When a surface Hf atom (bonded to 6 O, and to Cl of the adsorbate; 3.3 Å below the adsorbate-free surface's top heavy atom) beside intact adsorbed AlCl3 on amorphous HfO2 with a surface OH density of 6.7 nm⁻² (coverage 0.84 per nm²) is calculated with r2SCAN on r2SCAN+rVV10 geometries (remark: one small patch, and a learned potential made the glass; a bond of the surface opens), the ground-state Bader charge of Hf is 2.60 e and the atoms-in-molecules (AIM) charge on Hf with the core vacancy present and its charge counted is 2.73 e.